| Crystal | Space group | Functional | Result |
|---|---|---|---|
| Cs3Pu2Cl7 | I4/mmm | hybrid DFT (HSE06) | calculated smallest valence-to-conduction band separation at the same k-point 1.00 eV |
| CeHBr | R-3m | r2SCAN+rVV10 | number of electrons in occupied 5d states per Ce atom 1.9; occupied Ce 5d band center relative to the Fermi level -3.66 eV; number of electrons in occupied 4f states per Ce atom 1.2; occupied Ce 4f band center relative to the Fermi level -0.86 eV; number of electrons in occupied 1s states per H atom 1.1; occupied H 1s band center relative to the Fermi level -5.08 eV |
| AlTiW2O8 | P-1 | r2SCAN+U | calculated band-gap energy 1.44 eV |
| Tl2CaBr8 | C2/m | r2SCAN+rVV10 | m_h* (∥ b) 0.88 mₑ; hole eff. mass (4° from [10−1]) 3.7 mₑ; hole effective mass at 28° from the normal to the ab plane 6.5 mₑ |